Compound & Space group & Theory & Result \\
\hline
Ca5SnBr12 & C2/m & r²SCAN+rVV10 shifted to the HSE06 gap & index of refraction at 589 nm for light polarized perpendicular to the ab-plane 1.89; n (E ∥ a, λ = 589 nm) 1.95; RI at 589 nm (along b) 1.95 \\
Rb2NiAs2 & Cmcm & r²SCAN + spin-orbit coupling & spin splitting of the valence band 0.00 meV; k-linear spin-splitting coefficient of the valence band 0.00 eV Å; spin splitting Δ$_{CB}$ 0.00 meV; SOC-induced spin-splitting parameter α (conduction band) 0.00 eV Å \\
RbInF4·2H2O & C2/c & r²SCAN + spin-orbit coupling & spin splitting of the valence band 0.00 meV; k-linear spin-splitting coefficient of the valence band 0.00 eV Å; spin splitting Δ$_{CB}$ 0.00 meV; SOC-induced spin-splitting parameter α (conduction band) 0.00 eV Å \\
PrNpO4 & R-3m & r²SCAN & E$_{form}$ -3.54 eV/atom \\